- CsKBr2F2 (space group I4mm): r²SCAN+rVV10 nearest neighbours (Br–F) 2.28 Å, nearest neighbours (Br–Br) 2.38 Å, nearest neighbours (K–F) 2.51 Å, nearest neighbours (Cs–F) 2.90 Å
- C7H7NO6Sr (space group P-1): r²SCAN+rVV10 nearest neighbours (O–H) 0.97 Å, nearest neighbours (C–H) 1.08 Å, nearest neighbours (C–O) 1.26 Å, nearest neighbours (C–N) 1.34 Å, nearest neighbours (C–C) 1.39 Å, nearest neighbours (Sr–O) 2.51 Å
- Au1 La1 Pd1 Sn2 (space group I-4m2): r2SCAN meta-GGA nearest neighbours (Au–Sn) 2.69 Å, nearest neighbours (Pd–Sn) 2.69 Å, nearest neighbours (La–Sn) 3.58 Å
- LaMn2GeP (space group I4mm): r2SCAN meta-GGA nearest neighbours (Mn–P) 2.45 Å, nearest neighbours (Mn–Ge) 2.51 Å, nearest neighbours (La–Ge) 3.21 Å
- heterosite iron phosphate: r²SCAN+U nearest neighbours (P–O) 1.52 Å, nearest neighbours (Fe–O) 1.90 Å
- EuNiAs2 (space group Cmcm): r2SCAN meta-GGA nearest neighbours (Ni–As) 2.33 Å, nearest neighbours (Eu–As) 3.12 Å
- NiIrZn (space group I4mm): r2SCAN meta-GGA nearest neighbours (Ni–Ir) 2.54 Å, nearest neighbours (Ni–Zn) 2.56 Å
- C2 Zr3 (space group Fddd): r2SCAN meta-GGA nearest neighbours (Zr–C) 2.27 Å